Task: estimate the rev-vdW-DF2 result for the band of the symmetric C-H stretch of CH2 bonded to two C (mixed with the symmetric C-H stretch of CH2 bonded to C and Si; one mode per cell) at the reacting site after the step Si-H* + Si(nPr)Cl3 → Si-Si(nPr)Cl2* + HCl on H-passivated Si(100)-2×1 surface made up of H–Si–Si–H dimers (in-plane cell area of 1.2 nm²) (remark: not checked against measurements; the product may have lower forms).
Answer: IR intensity per cell with the field normal to the surface 3.8 km/mol

Q: What does GGA-PBEsol give for the band of the symmetric Si-C stretch of CH3 bonded to Si (mixed with the symmetric Si-O stretch of O bonded to two Si; one mode per cell) at the reacting site before the step O-SiMe3* + Al2Me6 → O-Al2Me5* + SiMe4 (earlier: SiMe3(NMe2) binds at O-H and loses NMe2 as HNMe2) on SiO2(101) (α-cristobalite, 4.9 single silanols/nm²) (in-plane cell area of 1.6 nm²) (remark: not checked against measurements; less sure, as it couples to atoms that were held; rough, from few k-points)?
A: The per-cell infrared absorption intensity summed over x and y in the surface plane is 120 km/mol.

Q: What does r2SCAN+rVV10 give for the band of the Ga-O stretch of O bonded to Ga, In and Zn (mixed with the Zn-O stretch of O bonded to two Ga and two Zn; one mode per cell) at the reacting site after the step O-H* + ZnEt2 → O-ZnEt* + C2H6 on a-InGaZnO4 surface at a coverage of 6.9 OH/nm² (in-plane cell area of 1.2 nm²) (remark: not checked against measurements; one small patch, and a learned potential made the glass; noisy force constants; the product may have lower forms; less sure, as it couples to atoms that were held)?
A: The IR intensity per cell with the field normal to the surface is 20 km/mol.

Task: estimate the rev-vdW-DF2 result for the band of the antisymmetric Mo-F stretch of F bonded to Mo (mixed with the bend of OH bonded to two Al; the higher in wavenumber of 2 such; 2 modes per cell) at the reacting site after the step O-H* + MoF6 → O-MoF5* + HF on (0001)-oriented α-Al2O3 with a hydroxylated surface (15.3 bridging OH sites/nm²) (in-plane cell area of 1.4 nm²) (remark: not checked against measurements; the product may have lower forms; less sure, as it couples to atoms that were held).
Answer: IR intensity per cell with the field normal to the surface 32 km/mol